Calculated properties

We ran r2SCAN+rVV10 on the reaction H(surface) + 1/2 Cl2(g) → Cl(surface) + 1/2 H2(g) on mixed H/Cl-terminated Si(111), made from the one-H-per-top-Si-atom surface by replacing 2.6 H per nm² with Cl (A = 1.15 nm² per surface cell) (remark: this method missed its lab check on metals) and found that its mean reaction energy between zero coverage and this coverage is -1.83 eV.
We ran r2SCAN+rVV10 on the reaction Br(g) → Br(surface) on initially clean Cu(100) after adsorption of 11.8 Br atoms per nm² (A = 1.01 nm² per surface cell) (remark: this method missed its lab check; a rebuilt layer, which a real surface needn't reach) and found that its mean reaction energy between zero coverage and this coverage is -2.78 eV.
We ran rev-vdW-DF2//r2SCAN+rVV10 on the reaction HBr(g) → Br(surface) + 1/2 H2(g) on initially clean Al(110) after adsorption of 4.4 Br atoms per nm² (A = 0.90 nm² per surface cell) (remark: r2SCAN+rVV10 missed its lab check) and found that its mean reaction energy between zero coverage and this coverage is -1.54 eV.
When the reaction O(g) → O(surface) on initially bare Rh(100), after adsorbing 3.5 O per nm² (1.15 nm² cell) is calculated with r2SCAN+rVV10 (remark: this method missed its lab check; its electronic state is in doubt), the mean reaction energy between zero coverage and this coverage is -5.17 eV.
When the reaction OH(surface) + 1/2 Br2(g) → Br(surface) + 1/2 O2(g) + 1/2 H2(g) on amorphous HfO2 with 6.7 OH per nm², after replacing 3.3 OH per nm² by Br (1.20 nm² cell) is calculated with RPBE//r2SCAN+rVV10 (remark: not checked against measurements; a rebuilt layer, which a real surface needn't reach; one patch of a glass that a learned potential made), the mean reaction energy between zero coverage and this coverage is 1.53 eV.
We ran RPBE//r2SCAN+rVV10 on the reaction 1/2 S2(g) → S(surface) on initially clean Ir(111) after adsorption of 1.3 S atoms per nm² (A = 0.76 nm² per surface cell) (remark: r2SCAN+rVV10 missed its lab check) and found that its mean reaction energy between zero coverage and this coverage is -2.58 eV.
We ran RPBE//r2SCAN+rVV10 on the reaction H(surface) + 1/2 I2(g) → I(surface) + 1/2 H2(g) on mixed H/I-terminated Ge(111), made from the one-H-per-top-Ge-atom surface by replacing 7.2 H per nm² with I (A = 1.25 nm² per surface cell) (remark: r2SCAN+rVV10 missed its lab check on metals) and found that its mean reaction energy between zero coverage and this coverage is -0.42 eV.
When the reaction O(surface) + H2S(g) → S(surface) + H2O(g) on initially bare (10-10) surface of wurtzite ZnO after O→S exchange of 1.5 per nm² (A = 1.34 nm² per surface cell) is calculated with RPBE//r2SCAN+rVV10 (remark: not checked against measurements), the mean reaction energy between zero coverage and this coverage is -1.11 eV and the incremental reaction energy, averaged from 0.7 per nm² up to this coverage is -1.11 eV.